DFT results

gas-phase reaction between MoI<sub>4</sub> and SiH<sub>3</sub> yielding MoI<sub>3</sub> and SiH<sub>3</sub>I by abstraction by PBE0-D3(BJ)//ωB97X-D3(BJ) (remark: the same calculation in ωB97M-V missed its lab check on transition metals' reaction enthalpies) => H(products) − H(reactants) at 298 K -81.5 kJ mol⁻¹
the gas-phase reaction Co(acac)2 → Co(CH3C(O)CHCO)(acac) + CH3, acac: acetylacetonate by r²SCAN+rVV10//PBE0-D3(BJ) (remark: not checked against measurements; a ground state's spin is unsure) => 298 K enthalpy of reaction 297.8 kJ mol⁻¹
gas-phase abstraction Si(CH3)3(N(CH3)2) + CH3 → Si(CH3)3(N(CH2)(CH3)) + CH4 by r²SCAN-D4//ωB97X-D3(BJ) => H(products) − H(reactants) at 298 K -59.3 kJ mol⁻¹
the gas-phase reaction MoO(OtBu)4 → MoO(OH)(OtBu)3 + Me2C=CH2 by r²SCAN-D4//PBE0-D3(BJ) (remark: not checked against measurements) => molar enthalpy of reaction, Δ_rH_m, at 298 K 56.3 kJ mol⁻¹